DFT results

CrRu5Al4 in P4/mmm, (110) surface, 6.3 Å film by r2SCAN+rVV10 (remark: doubtful) → magnetic moment 0.1 μ_B/atom
calcium iridate (110) in No. 63, 12.1-Å-thick slab by GAM (remark: doubtful) → magnetic moment 0.1 μ_B/atom
Ni2PdCo2 (10-11) in No. 166, 8.8-Å-thick slab by r2SCAN → magnetic moment 1.1 μ_B/atom
cobalt pyrophosphate (010) in No. 14, 14.5-Å-thick slab by r2SCAN (remark: not the ground state) → magnetic moment 0.5 μ_B/atom
Ir7CoFe4 in No. 65 by HSEsol (remark: not the ground state) → magnetic moment 1.4 μ_B/atom
Fe8Si in I4/mmm, (110) surface, 10.3 Å film by rMS-RPBEl → magnetic moment 2.2 μ_B/atom
AgCu2Au2Ni4 in No. 8 by HSE06 → magnetic moment 0.4 μ_B/atom
NiPt2Co (110) in No. 25, 4.3-Å-thick slab by r2SCAN → magnetic moment 1.0 μ_B/atom